Q: What does r2SCAN on HSE06 geometries give for Sb on Si's site in alpha-quartz SiO2 (P3221) (charge 0, spin 1/2, about C1 symmetry, nucleus: O with 1 Si at 1.63 Å and 1 Sb at 1.99 Å, 1.99 Å from the atom with the most spin) (remark: the sign means little, as η is near 1)?
A: The e²qQ/h for ¹⁷O is 4.60 MHz.

Task: estimate the r2SCAN on HSE06 geometries result for Hf-site Mo in monoclinic HfO2 (charge -2, spin 1, about C1 symmetry, nucleus: O with 2 Hf at 2.01 to 2.03 Å and 1 Mo at 2.06 Å, 2.06 Å from the atom with the most spin) (remark: this charge is never the stable one).
Answer: e²qQ/h for ¹⁷O 1.33 MHz and atomic spin population (Voronoi partitioning) 0.079 electrons

Q: What does r2SCAN on HSE06 geometries give for Zr-site Si in monoclinic ZrO2 (#14) (charge +1, spin 1/2, about C1 symmetry, nucleus: O with 3 Zr at 2.08 to 2.17 Å, 2.71 Å from the atom with the most spin)?
A: The e²qQ/h for ¹⁷O is 0.96 MHz and the atomic spin population (Voronoi partitioning) is 0.035 electrons.

Q: What does r2SCAN on HSE06 geometries give for Hf-site Si in ZrHfO4 (#7) (polar orthorhombic phase, Hf and Zr in alternate (001) planes, charge -1, spin 1/2, about C1 symmetry, nucleus: O with 1 Si at 1.70 Å, 1 Hf at 2.11 Å and 1 Zr at 2.26 Å, 1.7 Å from the atom with the most spin)?
A: The e²qQ/h for ¹⁷O is 3.05 MHz and the atomic spin population (Voronoi partitioning) is 0.047 electrons.

Task: estimate the r2SCAN on HSE06 geometries result for the Al vacancy in θ-Al2O3 (#12) (charge 0, spin 3/2, on the Al site with 4 O at a mean 1.77 Å, about C2 symmetry, nucleus: O with 3 Al at 1.80 to 1.93 Å, 3.06 Å from the atom with the most spin, mean of 2 alike) (remark: the ground state is unsure).
Answer: e²qQ/h for ¹⁷O -6.15 MHz and atomic spin population (Voronoi partitioning) 0.462 electrons

Task: estimate the r2SCAN on HSE06 geometries result for the Ge vacancy in quartz-type GeO2 (charge -1, spin 1/2, about C1 symmetry, nucleus: O with 1 O at 1.45 Å and 1 Ge at 1.81 Å, part of the defect, 2.9 Å from the atom with the most spin) (remark: this charge is never the stable one).
Answer: e²qQ/h for ¹⁷O -18.2 MHz and atomic spin population (Voronoi partitioning) 0.007 electrons

Q: What does r2SCAN on HSE06 geometries give for a defect pair of O-site N and a H interstitial defect in anatase TiO2 (#141) (charge +1, spin 1/2, about Cs symmetry, nucleus: O with 3 Ti at 1.92 to 2.05 Å, 2.55 Å from the atom with the most spin, mean of 2 alike) (remark: this charge is never the stable one)?
A: The e²qQ/h for ¹⁷O is 1.74 MHz and the atomic spin population (Voronoi partitioning) is 0.056 electrons.

Task: estimate the r2SCAN on HSE06 geometries result for a defect pair of an O-on-N antisite defect and the Si vacancy in sinoite (Si2N2O) (charge 0, spin 1/2, about C1 symmetry, nucleus: O with 2 Si at 1.62 to 1.64 Å, 2.73 Å from the atom with the most spin).
Answer: e²qQ/h for ¹⁷O -5.33 MHz and atomic spin population (Voronoi partitioning) 0.016 electrons

Q: What does r2SCAN on HSE06 geometries give for the Ga vacancy in ZnGaInO4 (#10) (Ga and Zn ordered in rows, charge 0, spin 1/2, about C1 symmetry, nucleus: O with 1 O at 1.32 Å and 1 In at 2.34 Å, part of the defect and with the most spin) (remark: the state is in doubt)?
A: The e²qQ/h for ¹⁷O is 16.9 MHz and the atomic spin population (Voronoi partitioning) is 0.492 electrons.

Task: estimate the r2SCAN on HSE06 geometries result for the Y vacancy in cubic Y2O3 (charge +2, spin 3/2, on the Y site with 6 O at a mean 2.28 Å, about C2 symmetry, nucleus: O with 4 Y at 2.28 to 2.31 Å, 6.05 Å from the atom with the most spin, mean of 2 alike) (remark: the state is in doubt; the ground state is unsure).
Answer: e²qQ/h for ¹⁷O 1.08 MHz and atomic spin population (Voronoi partitioning) 0.023 electrons

Q: What does r2SCAN on HSE06 geometries give for Si-site P in zircon-type HfSiO4 (charge -2, spin 1/2, about C1 symmetry, nucleus: O with 2 Hf at 1.93 to 2.01 Å, 2.62 Å from the atom with the most spin) (remark: this charge is never the stable one)?
A: The e²qQ/h for ¹⁷O is 1.39 MHz and the atomic spin population (Voronoi partitioning) is 0.032 electrons.

Q: What does PBEsol on HSE06 geometries give for C on O's site in MgO (Fm-3m) (charge +2, spin 1, about C2v symmetry, nucleus: O with 6 Mg at 2.09 to 2.16 Å, 2.78 Å from the atom with the most spin, mean of 4 alike) (remark: this charge is never the stable one; the sign means little, as η is near 1)?
A: The e²qQ/h for ¹⁷O is 0.94 MHz.

Q: What does r2SCAN on HSE06 geometries give for Li on Zn's site next to a vacancy of Zn in wurtzite ZnO (P63mc) (charge -2, spin 1/2, about C1 symmetry, nucleus: O with 2 Zn at 1.97 Å and 1 Li at 1.98 Å, with the most spin)?
A: The e²qQ/h for ¹⁷O is -11.9 MHz and the atomic spin population (Voronoi partitioning) is 0.782 electrons.

Q: What does r2SCAN on HSE06 geometries give for O-site S in cubic In2O3 (charge +3, spin 1/2, about C1 symmetry, nucleus: O with 4 In at 2.07 to 2.31 Å, 3.26 Å from the atom with the most spin) (remark: this charge is never the stable one)?
A: The e²qQ/h for ¹⁷O is -1.81 MHz and the atomic spin population (Voronoi partitioning) is 0.057 electrons.